Computed values

Crystal  Symmetry  System  Method  Remark  Result
gaseous ZrFCl⁺  -  doublet, cation of: chlorofluorozirconium  ωB97X-D3(BJ)  -  d(Zr–F) 1.842 Å; d(Zr–Cl) 2.258 Å; Cl-Zr-F bond angle 116 degrees
am-InGaZnO₄  -  O atom (bonded to 2 In, 1 Ga and 1 Zn at 1.85 to 2.13 Å), quenched structure 6, no defects  HSE06 on r2SCAN geometries  such values missed their lab check; a learned potential made the glass  ¹⁷O NMR quadrupolar coupling parameter C_Q 1.44 MHz
a-HfO₂ with 6.7 F/nm²  -  reaction Hf* + 4 F* + 3 SiH4(g) → Hf vacancy + HfH3F(g) + 3 SiH3F(g) at a top Hf atom (originally bonded to 5 F and 1 O), surface area of 1.19 nm² per cell  rev-vdW-DF2//r2SCAN+rVV10  r2SCAN+rVV10 missed its lab check on which materials etch; one patch of a glass that a learned potential made; the surface is metastable, as it has a lower form  overall reaction energy per atom removed 6.93 eV
gaseous S  -  name: sulfur atom  ωB97M-V//ωB97X-D3(BJ)  not checked against measurements  electron affinity (adiabatic) 2.13 eV
a-Al₂O₃ (7.2 OH/nm²)  -  reaction [C2H5O]* + MoOCl4 → Cl* + [C2H5O]MoOCl3 at a full inhibitor layer of ethanol (bound by EtOH + OH* → C2H5O* + H2O; 5.4 per nm²), less one molecule per cell,, A = 1.11 nm² per cell  HSE06-D3(BJ)//r2SCAN+rVV10  not checked against measurements; in the adsorbed product the ligand only bridges to the surface; one patch of a glass that a learned potential made; the slab has a lower form  E(adsorbed products) − E(separated reactants) -0.65 eV
free pair of neutral antimony and iodine atoms  -  lowest-energy state found, ratio of the interatomic potential to the unscreened nuclear repulsion  scalar-relativistic r2SCAN  not checked against measurements  screening function at r = 0.8 Å 0.0160; screening function at r = 0.9 Å 0.0115; screening function at r = 1 Å 0.00815; screening function at r = 1.1 Å 0.00583; screening function at r = 1.2 Å 0.00423; screening function at r = 1.3 Å 0.00311
(111)-oriented polar orthorhombic Hf₀.₅Zr₀.₅O₂ (space group Pca2_1) between short-circuited (0001)-oriented ruthenium electrodes  -  6 cation planes thick, ordered alloy, hcp Ru strained to fit the film, abrupt single-domain model, polarization counted from cubic fluorite, with 1 O added for each outermost cation at its top interface, polarized toward the top interface  TASK on r2SCAN+rVV10 geometries  not checked against measurements  out-of-plane internal field E_int in the film (positive if parallel to the polarization) 6.0 MV/cm
Cu  Fm3̄m, no. 225  decohesion at a (111) layer of chromium atoms substituting for copper, 1 Cr per 4 primitive in-plane unit cells (planar density 4.52 × 10¹⁴ cm⁻²), electrically neutral cell, cleaved between layers initially 2.06 Å apart, Cr on the relaxed fracture surface  DFT (r2SCAN)  -  net Bader charge of chromium 0.66 e; shortest Cr-Cu interatomic distance 2.54 Å; vertical position of Cr with respect to the outermost host atom (positive outward) 0.26 Å; Cr site moment, m(Cr) 3.46 μB
reaction Ru(chd)(CO)3* → Ru(cyclo[CH2CHCHCHCHCH])(CO)3* + H* on Ru/Si-terminated CsCl-type RuSi(110)  -  chd: 1,3-cyclohexadiene  harmonic transition-state theory on rev-vdW-DF2  this method missed its lab check on barriers; the barrier may be too low, as DFT didn't follow the whole path  log10 k_f(200 °C) in s⁻¹ 4.8; log10 k_f(300 °C) in s⁻¹ 6.3; log10 k_f(400 °C) in s⁻¹ 7.4; log10 of the reverse rate constant in s⁻¹ at 300 °C, per site at unit coverages -3.5; log₁₀ of the surface reaction probability per collision from the gas phase at 300 °C -5.9
short-circuited RhAl/BaTiO₃/RhAl (001) heterostructure with Rh-terminated RhAl and with BaTiO₃ in the tetragonal P4mm phase  -  16 cation planes thick, ending in TiO2 below and BaO above, CsCl-type RhAl strained to fit the film, abrupt single-domain model, polarized toward the top interface  r2SCAN+rVV10  not checked against measurements; the electrode is strained by up to 5.7%  out-of-plane polarization at the film center normalized to the bulk value 103 %
amorphous InZnO_x (In/Zn = 1/5)  -  O atom (bonded to 1 In and 3 Zn; 2.39 Å from the defect) at an O vacancy (charge +2; the missing O was bonded to 4 Zn; nearest metals Zn at 1.9 Å, Zn at 2.3 Å, Zn at 2.3 Å, Zn at 2.6 Å and Zn at 3.1 Å)  HSE06 on r2SCAN geometries  such values missed their lab check; a learned potential made the glass  ¹⁷O NMR quadrupolar coupling parameter C_Q 1.51 MHz
4H-SiC  -  nickel at the silicon position (Ni_Si), polytype: 4H, defect charge: -1, total spin: 3/2, Si site: hexagonal, approx. defect point group: C3v  DD-PBE0 on HSE06 geometries  -  total spin population on the C atoms 1.15 electrons; total spin population on the Ni atoms 1.62 electrons; total spin population on the Si atoms 0.23 electrons
a-SiO₂ (4.1 F/nm²)  -  C atom (in CH3AlCl; bonded to 3 H and Al) of reacted AlMe2Cl (split into CH3AlCl (on O) and CH3 (on Si)), 0.69 nm⁻² coverage  r2SCAN on r2SCAN+rVV10 geometries  one small patch, and a learned potential made the glass; the surface is metastable, as it has a lower form; other products may be lower  ground-state QTAIM charge of C -0.72 e; C Bader charge (core-hole state, incl. hole charge) -1.39 e; gain in QTAIM electron population of the adsorbate due to the core hole (exaggerates the charge transfer) 0.10
surface step Sc(CH₃NCH₂)(ads) → Sc(ads) + CH₃NCH₂(ads) on Al₃Sc(111) with mixed Al/Sc termination  -  -  RPBE//rev-vdW-DF2  this method puts whole depositions too far uphill  reaction energy E_rxn, non-interacting separate adsorbates 0.53 eV
Si (001) (2×1 phase, H-capped elsewhere)  -  band of the antisymmetric Si-H stretch of SiH3 bonded to Ge (2 modes per cell) at the reacting site after the step SiH3CH3(g) → SiH3* + CH3* (at the two atoms of one dimer (bare Ge and bare Ge)), in-plane cell area of 2.4 nm²  r2SCAN+rVV10  the product may have lower forms  ω_harm (intensity-weighted mean) 2214 cm^-1; anharmonic frequency (Morse estimate) 2137 cm^-1; harmonic frequency of the deuterated isotopologue (D replacing H) 1600 cm^-1
gaseous Mo(CNMe)  -  name: (methyl isocyanide)molybdenum  PBE0-D3(BJ)//ωB97X-D3(BJ)  a ground state's spin is unsure  ionization energy without geometry relaxation 6.49 eV
MgNi₆Si₆  P6/mmm, no. 191  relaxed using the r2SCAN functional  r2SCAN + Boltzmann transport with a constant mean free path  this method missed its lab check; a component's sign depends on the scattering that is assumed; so anisotropic that a polycrystal's value can lie far from the mean  ordinary R_H (B ∥ a, B → 0, 295 K) -1.59 ×10⁻¹⁰ m³/C; initial slope dρ_H/dB of the ordinary Hall resistivity at 295 K for B ∥ c (negative if electron-like) -4.32 ×10⁻¹⁰ m³/C; directionally averaged low-field Hall coefficient R_0 at T = 295 K -2.50 ×10⁻¹⁰ m³/C
the gas-phase reaction Al(N(CH3)2)2F → AlH(N(CH3)2)F + CH3NCH2  -  -  CCSD(T)//PBE0-D3(BJ)  not checked against measurements  enthalpy of reaction at 298 K 162.0 kJ mol⁻¹
clean (0001) surface of β-Si₃N₄  -  O atom (in C2H3O; bonded to C, and to Si of the surface) of reacted acetic acid (split into C2H3O (on N and Si) and OH (on Si)), 0.67 nm⁻² coverage  r2SCAN ΔSCF on r2SCAN+rVV10 geometries  not checked against measurements; the surface is metastable, as it has a lower form; other products may be lower; less sure, as electrons probably drifted into a level that the hole pulls down  ΔE_B(O 1s) relative to C-bonded O in AcOH gas 0.79 eV; electronic relaxation part of the oxygen 1s XPS shift, referenced to O attached to C in AcOH vapour -1.93 eV
clean anatase TiO₂(101) with adsorbed SiH₃Cl  -  coverage 0.86 × 10¹⁴ cm⁻², molecular state  RPBE-D3//r2SCAN+rVV10  not checked against measurements; at best metastable, as a reacted form is lower in r2SCAN+rVV10  E_slab+ads − E_slab − E_ads,free -0.48 eV
gas-phase ion-pair formation e⁻ + InMe2(OCH2CF3) → InMe(OCH2CF3)⁺ + CH3⁻ + e⁻  -  -  B2GP-PLYP-D3(BJ)//ωB97X-D3(BJ)  not checked against measurements  reaction threshold energy from thermochemistry at 0 K 9.23 eV
Sr on the Al site at the 180° domain boundary on the (112̄0) plane in wurtzite AlN  -  armchair inversion domain wall, charge state q = -1, areal defect density 1/(107 Å²), flat-wall motion  HSE06 on r2SCAN+rVV10 geometries  not checked against measurements  domain-wall motion barrier without the defect, for the same wall area 2.017 eV
prereaction complex for the insertion WO₂Cl₂(g) + SiF₂(g) → WO₂(SiClF₂)Cl(g)  -  in the singlet electronic state  r2SCAN-D4//ωB97X-D3(BJ)  not checked against measurements  relative enthalpy ΔH at 298 K (isolated reactants taken as zero) -52.4 kJ mol⁻¹
hydrogenated amorphous silicon carbonitride (SiCN:H) with 21% H (modelled as Si46N32C26H28)  -  reaction Si-H + HF → Si-F + H2 of one molecule with one Si-H bond, at one 1.49 Å bond picked for a low transition state, with the attacked Si bonded to 1 H, 1 N and 2 C, and the leaving H to 1 Si, with the molecule beside it, before it reacts  r2SCAN+rVV10  the glass is a bond-switching model; other bonds change too  d(Si–H) between the attacked and leaving atoms 1.62 Å; Si–F distance (attacked atom to the molecule's F) 3.44 Å; distance of the transferred hydrogen atom from the molecule's fluorine atom 1.01 Å; H···H separation (leaving atom to transferred atom) 1.19 Å